TASK run on oxygen vacancy near the a-ZrO2/a-Al2O3 interface, 4.2 Å into the amorphous Al2O3 from interface 2, at a site bonded to 3 Al (remark: one site in one model; a metastable level in HSE06; the same calculation in HSE06 missed its lab check) finished: +1/0 trap level above the valence band edge of amorphous ZrO2 = 2.87 eV